First-principles data

| formula | system | functional | remark | common logarithm of the net per-site reaction rate in s⁻¹ at 250 °C, competition from other reactions ignored | common logarithm of the net per-site reaction rate in s⁻¹ at 400 °C, competition from other reactions ignored | common logarithm of the net per-site reaction rate in s⁻¹ at 550 °C, competition from other reactions ignored |
|---|---|---|---|---|---|---|
| amorphous SiO2 with 4.1 OH per nm² | reaction O-H* + MoCl5 → O-MoCl4* + HCl at a full inhibitor layer of phenylphosphonic acid (bound by PhPO3H2 + OH* → PC6H6O3* + H2O; 3.4 per nm²), less one molecule per cell,, 1.45 nm² cell, gas at 10 Pa | transition-state theory on rev-vdW-DF2//r2SCAN+rVV10 | not checked against measurements; from a constrained structure, not a true saddle; one patch of a glass that a learned potential made; the slab has a lower form; with estimated vibrations | -9.6 | -6.5 | -5.4 |